NbZn16 (Cmcm) by RPBE//rev-vdW-DF2 (remark: not checked against measurements) -> heat of formation at 298 K from harmonic phonons -0.030 eV per atom
step with initial state cyclo[C(C)CCCCHCH]* and final state CC(C)CHCHCC* on Ru (10-15) by harmonic transition-state theory on rev-vdW-DF2 (remark: this method missed its lab check on barriers) -> log10 k_f(200 °C) in s⁻¹ 5.4, log10 k_f(300 °C) in s⁻¹ 6.8, log10 k_f(400 °C) in s⁻¹ 7.8, base-10 logarithm of the reverse reaction rate constant in s⁻¹ at 300 °C -1.8